We ran DFT-r2SCAN on orthorhombic La2AgAl5 (Cmcm, #63) (remark: metallic, and in good metals electrons carry most of the heat) and found that its Pugh's ratio B/G is 1.93, its P-wave velocity VP is 4.97 km s⁻¹, its transverse speed of sound is 2.75 km s⁻¹, its average sound velocity is 3.07 km s⁻¹, its ΘD is 324 K and its κph,min is 0.73 W m⁻¹ K⁻¹. When tetragonal Y2Co4GaGe3 (P-4m2, #115) is calculated with DFT-r2SCAN (remark: metallic, and in good metals electrons carry most of the heat), the Pugh's ratio B/G is 2.31, the P-wave velocity VP is 4.97 km s⁻¹, the transverse speed of sound is 2.60 km s⁻¹, the average sound velocity is 2.91 km s⁻¹, the ΘD is 345 K and the κph,min is 0.90 W m⁻¹ K⁻¹. We ran DFT-r2SCAN on cubic SrSnO3 and found that its Pugh's ratio B/G is 1.64, its P-wave velocity VP is 6.92 km s⁻¹, its transverse speed of sound is 4.02 km s⁻¹, its average sound velocity is 4.46 km s⁻¹, its ΘD is 559 K and its κph,min is 1.5 W m⁻¹ K⁻¹. We ran DFT-r2SCAN on rhombohedral Mg3Rh4Al (R-3m, #166) (remark: metallic, and in good metals electrons carry most of the heat) and found that its Pugh's ratio B/G is 1.89, its P-wave velocity VP is 5.81 km s⁻¹, its transverse speed of sound is 3.23 km s⁻¹, its average sound velocity is 3.60 km s⁻¹, its ΘD is 442 K and its κph,min is 1.2 W m⁻¹ K⁻¹. We ran DFT-r2SCAN on LaFe2SiP (I4mm) (remark: metallic, and in good metals electrons carry most of the heat) and found that its Pugh's ratio B/G is 1.38, its P-wave velocity VP is 5.48 km s⁻¹, its transverse speed of sound is 3.32 km s⁻¹, its average sound velocity is 3.67 km s⁻¹, its ΘD is 428 K and its κph,min is 1.0 W m⁻¹ K⁻¹. We ran DFT-r2SCAN on Cr6AlGe (Pm-3) (remark: metallic, and in good metals electrons carry most of the heat) and found that its Pugh's ratio B/G is 0.87, its P-wave velocity VP is 5.84 km s⁻¹, its transverse speed of sound is 3.93 km s⁻¹, its average sound velocity is 4.29 km s⁻¹, its ΘD is 542 K and its κph,min is 1.4 W m⁻¹ K⁻¹. When hexagonal ScMgZn2 (P63/mmc, #194) is calculated with DFT-r2SCAN (remark: metallic, and in good metals electrons carry most of the heat), the Pugh's ratio B/G is 1.45, the P-wave velocity VP is 5.47 km s⁻¹, the transverse speed of sound is 3.28 km s⁻¹, the average sound velocity is 3.63 km s⁻¹, the ΘD is 412 K and the κph,min is 0.97 W m⁻¹ K⁻¹. When Sc2RhAl3 (P63/mmc) is calculated with DFT-r2SCAN (remark: metallic, and in good metals electrons carry most of the heat), the Pugh's ratio B/G is 1.38, the P-wave velocity VP is 7.29 km s⁻¹, the transverse speed of sound is 4.43 km s⁻¹, the average sound velocity is 4.89 km s⁻¹, the ΘD is 565 K and the κph,min is 1.4 W m⁻¹ K⁻¹.